First-principles data

When ordered Hg0.25Zn0.75S (space group No. 121) is calculated with HSE, the theoretical least direct gap is 2.38 eV and the theoretical band gap with spin-orbit coupling is 2.36 eV.

We ran HSE on Be(OH)2 (space group No. 19) and found that its theoretical least direct gap is 7.28 eV.

When CaCdI4 (space group P2/m) is calculated with HSE, the theoretical least direct gap is 3.39 eV.

When ordered Sn0.5Si0.5 (space group No. 186) is calculated with HSE06+D3, the theoretical least direct gap is 0.81 eV, the theoretical band gap with spin-orbit coupling is 0.71 eV, the density is 4.66 g/cm³ and the energy above competing phases is 155 meV/atom.

We ran HSE on Pb2CdO2I2 (space group No. 12) and found that its theoretical least direct gap is 3.23 eV.

In the lab, ThTi2O6 (C2/m) shows a density of 6 g/cm³ (β, brannerite, single crystal, directly measured). When brannerite-type ThTi2O6 is calculated with HSE, the theoretical least direct gap is 4.99 eV, the theoretical band gap with spin-orbit coupling is 4.65 eV, the density is 6.11 g/cm³ and the energy above competing phases is -2 meV/atom.

We ran HSE on La2MnCrO6 (space group C2/m) and found that its theoretical least direct gap is 2.98 eV.

When Sn(NH3)2Br2 (space group C2) is calculated with HSE, the theoretical least direct gap is 3.39 eV.